Calculations on PaSc2K2S6 (No. 12) with r2SCAN+rVV10 shifted to the HSE06 gap yield a calculated onset above band gap of 0.02 eV, an onset of direct absorption at 10 per μm of 1.83 eV, a direct absorption at 589 nm of 2.8 per μm and an efficiency of an ideal solar cell 0.5 μm thick by direct absorption of 25.9 %.

With r2SCAN shifted to the HSE06 gap, we obtain for BiSrBa3O6 (No. 148) a calculated onset above band gap of 0.33 eV, an onset of direct absorption at 10 per μm of 3.60 eV, a direct absorption at 589 nm of 0.00 per μm and an efficiency of an ideal solar cell 0.5 μm thick by direct absorption of 6.4 %.